GaAl2P2N [Imm2] was studied in r2SCAN, where its polycrystalline P-wave velocity equals 7.714 km s⁻¹, its isotropic aggregate V<sub>S</sub> equals 4.381 km s⁻¹ and its Debye temperature derived from elastic moduli equals 566.7 K.